Computed values

| Formula | Symmetry | Functional | Remark | Bulk modulus B [GPa] |
|---|---|---|---|---|
| Cs₂SeSO₅ | P1 | SevenNet-l3i5 (machine-learned potential) | - | 14 |
| TiV3Ru4 | Im-3m | DFT-PBEsol | - | 261 |
| Sr₂RuAlO₆ | Fm-3m | DFT-PBEsol | not the ground state | 176 |
| SrLa₂S₂H₄ | I4/mmm | SevenNet-0 (machine-learned potential) | - | 65 |
| Al₂Ga₂TiO₈ | C2/m | SevenNet-0 (machine-learned potential) | - | 153 |
| RbNa₅P₂ | P3m1 | DFT-PBEsol | - | 18 |
| Rh2PtCuAl4 | R-3m | HISS | - | 197 |
| TaIrRhNi | Pmmm | DFT-PBEsol | - | 294 |
| LiGaSe2 | I-42d | DFT-PBEsol | - | 39 |
| Sr₃CaSn₂O₈ | Pm | DFT-PBEsol | - | 115 |
| Zn₄CdS₅ | I-4m2 | DFT-PBEsol | - | 75 |
| CsNaZn₂P₂ | P-3m1 | PET-OMat-S (machine-learned potential) | - | 39 |
| MgRh2NiC | P4/mmm | HISS | - | 225 |
| LaCdSi | P63/mmc | DFT-PBEsol | - | 74 |
| CaCdF4 | I41/amd | SevenNet-0 (machine-learned potential) | - | 84 |
| CsH₂P | Cm | DFT-PBEsol | - | 13 |
| MnFeCoSn | Pmmm | DFT (r2SCAN) | doubtful | 115 |
| YSeO | Cmce | hybrid DFT (HSE06) | - | 102 |
| Cu₂Ag | Cmcm | DFT-PBEsol | - | 143 |
| MgCdV₂O₇ | C2 | PET-OMAD-S (machine-learned potential) | - | 93 |
| Cu2Co2PtNi | P4/mmm | DFT-PBEsol | - | 211 |
| NiPt₂Au₉ | C2/m | PET-OMat-S (machine-learned potential) | - | 154 |
| CrP₂ | P-6m2 | BEEF-vdW | - | 132 |
| Co₂FeSn | P4/mmm | PET-OMat-S (machine-learned potential) | - | 148 |
| BaP₂B₂O₇ | R-3m | PET-OMAD-S (machine-learned potential) | - | 107 |
| Li₄HfS₄ | I-42m | PBEsol+SOC | - | 26 |
| Cd₃Zn₂SeS₃Te | Cm | DFT-PBEsol | - | 58 |
| SrSn₂Bi | P4/mmm | DFT-PBEsol | - | 46 |
| VTi₃C₂N₂ | P4/mmm | SevenNet-0 (machine-learned potential) | - | 299 |
| Fe₂RuGa₃ | P4/mmm | DFT-PBEsol | - | 194 |
| Cd₄HgTe₅ | Imm2 | DFT-PBEsol | - | 41 |
| Cd2Hg2S3Se | Pmm2 | PET-MAD-S 1.6 (machine-learned potential) | - | 54 |